With PET-OMAD-S (machine-learned potential), we obtain for C8Si7Sn in P3m1 ((0001) biaxial strain, ε = -1.6%) a volume of 10.7 Å³ per atom.

Calculations on BrClN2Th2 in P2_1/m ((001) biaxial strain, ε = -1.5%) with DFT-PBEsol (remark: doubtful) yield a hole effective mass (harmonic mean over directions) of 1.125 m_0.

Calculations on Eu3CrB7 in Cmcm with PBE+U yield a cell parameter a of 3.473 Å, a unit-cell edge length b of 16.71 Å and a unit-cell edge length c of 9.649 Å.

With GFN1-xTB (tight binding), we obtain for GeSi2 in I-4m2 ((001) biaxial strain, ε = +0.5%) a lowest zone-center optical phonon frequency (negative if imaginary) of 83.33 cm^-1.

With DFT-PBE, we obtain for CN5Zr6 in C2/m ((010) biaxial strain, ε = +1.5%) a volume of 12.6 Å³ per atom.

Calculations on CoF6Ti in Fm-3m with r²SCAN+rVV10 (remark: not the ground state) yield a formation energy of -3.10 eV/atom.

With PET-OMAD-S (machine-learned potential), we obtain for C2Ge2PbSi3 in P3m1 a formation energy of 0.15 eV/atom.

Calculations on Pb2ZrTiO6 (PZT 50/50) in Cm with vdW-DF2 (remark: doubtful) yield a hole effective mass (harmonic mean over directions) of 1.843 m_0.

With PBE+D3, we obtain for wurtzite beryllium oxide ((10-10) biaxial strain, ε = +2.4%) a lowest zone-center optical phonon frequency (negative if imaginary) of 318.6 cm^-1.

With DFT-PBE, we obtain for AlGa2O6Sc in R3 (+0.5% strain applied along the [11-20] axis) a volume of 10.2 Å³ per atom.

Calculations on AlAsGaN in Pmm2 (in the GaAlNP lattice) with DFT-PBE yield an electronic density of states near the Fermi level (within about 0.2 eV) of 0.138 states/eV per atom, a Voigt–Reuss–Hill shear modulus of 48.54 GPa, a Young's modulus E in the Hill approximation of 129.4 GPa, a Poisson's ratio (Hill) of 0.333, a longitudinal wave velocity of the polycrystalline aggregate of 6.252 km/s and a transverse acoustic velocity v_T in polycrystalline form of 3.126 km/s.

With DFT-PBE, we obtain for B2 nickel monosilicide in Pm-3m a ρ of 6.303 g cm⁻³, an avg. NN distance r_NN of 2.458 Å, a cell parameter a of 2.838 Å and an average distance from the Ni site to its 8 nearest neighbors of 2.458 Å. Experiment gives NiSi (B31 (MnP type), Pnma) a density of 5.86 g/cm³.